When CH3CH2I* dissociation to CH2CH2I* + H* on I/Rh(111) with 5.0 I atoms/nm² (1.01 nm² surface supercell) is calculated with rev-vdW-DF2 (remark: this method missed its lab check on clean surfaces' barriers), the forward activation barrier from the adsorbed reactant is 1.10 eV, the ETS relative to the gas-phase reactant is 0.54 eV and the change in transition-state energy from the clean surface, with both energies relative to the gas is 1.69 eV.